Simulation summary

gas-phase reaction Si(nBu)(NMe2)3 → Si(NMe2)3 + nBu / ωB97M-V//PBE0-D3(BJ) / bond dissociation enthalpy at 298 K: 382.7 kJ/mol / Gibbs energy of reaction at 298 K and 1 bar: 317 kJ/mol / Gibbs energy of reaction at 500 K and 1 bar: 270 kJ/mol / Gibbs energy of reaction at 700 K and 1 bar: 225 kJ/mol